Simulation summary

* m-HfO<sub>2</sub>, Mg<sub>Hf</sub> center, spin state with total moment 0 μB for defect charge 0 and 1 μB for defect charge -1: HSE06 (remark: one charge is never the lowest (negative U); such values missed their lab check) structural relaxation energy of the q = -1 state from the atomic positions of the q = 0 state 4.12 eV
* wurtzite GaN, Pb<sub>Ga</sub> center, spin state with total moment 1 μB for defect charge 0 and 0 μB for defect charge -1: r²SCAN (remark: one charge would lose its carrier to a band; such values missed their lab check) structural relaxation energy of the q = 0 state from the atomic positions of the q = -1 state 0.58 eV, Huang–Rhys factor in charge state 0, starting from the geometry of charge state -1 11, effective harmonic phonon energy of the q = 0 potential energy curve in the 0/-1 configuration coordinate diagram 44 meV, structural relaxation energy of the q = -1 state from the atomic positions of the q = 0 state 0.44 eV, Huang–Rhys factor in charge state -1, starting from the geometry of charge state 0 9.3, effective harmonic phonon energy of the q = -1 potential energy curve in the 0/-1 configuration coordinate diagram 39 meV